Simulation summary

AgCrS$_{2}$ (space group R3m, no. 160), neutral silver vacancy, biaxial ε$_{∥}$ = -2% on (0001), 28 atoms/cell
functional: LAK
net spin magnetic moment per cell: 20 μ_B
max. atomic spin moment m$_{s}$: 2.969 μ_B

K$_{2}$SbNbO$_{6}$ (space group Amm2, no. 38), substitutional nitrogen on the oxygen site (next to 2 Nb), 8.33% N-doped
functional: r²SCAN
net spin magnetic moment per cell: 1.042 μ_B
max. atomic spin moment m$_{s}$: 0.567 μ_B